Compound & Space group & System & Functional & Remark & Result \\
\hline
Zn$_{3}$Cu$_{2}$Rh$_{2}$(0001) slab & R$\bar{3}$m & d$_{slab}$ = 18.1 Å & DFT (LDA) & - & density of states within about 0.2 eV of the Fermi level 0.505 states/eV per atom \\
AuAsTe(010) slab & Cm & d$_{slab}$ = 10.0 Å & DFT-PBEsol & - & density of states within about 0.2 eV of the Fermi level 0.380 states/eV per atom \\
Ru$_{3}$Nb(0001) slab & P6$_{3}$/mmc & d$_{slab}$ = 8.7 Å & hybrid DFT (HSE06) & - & density of states within about 0.2 eV of the Fermi level 0.735 states/eV per atom \\
NiYMg$_{2}$ & - & (001)-oriented film, thickness: approx. 12 Å, indexing: ordered cell & v2-sregTM & - & density of states within about 0.2 eV of the Fermi level 0.558 states/eV per atom \\
InPd$_{2}$Ti(110) slab & Fm$\bar{3}$m & d$_{slab}$ = 6.7 Å & DFT-PBEsol & - & density of states within about 0.2 eV of the Fermi level 0.865 states/eV per atom \\
Rh$_{2}$MgSi(001) slab & Cmcm & d$_{slab}$ = 10.5 Å & WC & - & density of states within about 0.2 eV of the Fermi level 0.455 states/eV per atom \\
Ga$_{5}$Cu$_{2}$Ba(010) slab & Immm & d$_{slab}$ = 17.7 Å & DFT-PBEsol & - & density of states within about 0.2 eV of the Fermi level 0.324 states/eV per atom \\
Sn$_{4}$AuCo(11$\bar{2}$0) slab & R$\bar{3}$m & d$_{slab}$ = 13.4 Å & DFT (r2SCAN) & - & density of states within about 0.2 eV of the Fermi level 0.436 states/eV per atom \\
ZrTiN & Pmn21 & (100) surface, 4.7 Å film & DFT (LDA) & - & density of states within about 0.2 eV of the Fermi level 1.004 states/eV per atom \\
PtIr$_{3}$ & P4/mmm & - & DFT (LDA) & - & density of states within about 0.2 eV of the Fermi level 1.044 states/eV per atom; mean Fermi velocity 5.003 10⁵ m/s \\
Sn$_{2}$AuSb(11$\bar{2}$0) slab & R$\bar{3}$m & d$_{slab}$ = 6.3 Å & DFT-PBEsol & - & density of states within about 0.2 eV of the Fermi level 0.505 states/eV per atom \\
Hf3ZrBi2As2 & P3m1 & (11-20) surface, 7.8 Å film & WC & - & density of states within about 0.2 eV of the Fermi level 0.701 states/eV per atom \\
LaY4Au5 & P4/mmm & (110) surface, 7.5 Å film & DFT (r2SCAN) & - & density of states within about 0.2 eV of the Fermi level 0.767 states/eV per atom \\
ordered TiIn$_{0.8}$Ga$_{0.2}$ & P4/mmm & - & r2SCAN+D3(BJ)-ATM & - & density of states within about 0.2 eV of the Fermi level 0.687 states/eV per atom \\
W$_{3}$Ti(0001) slab & R$\bar{3}$m & d$_{slab}$ = 3.7 Å & hybrid DFT (HSE06) & doubtful & density of states within about 0.2 eV of the Fermi level 0.670 states/eV per atom \\
LaScPd2Ga2 & P-3m1 & (10-10) surface, 7.7 Å film & DFT (r2SCAN) & - & density of states within about 0.2 eV of the Fermi level 0.785 states/eV per atom \\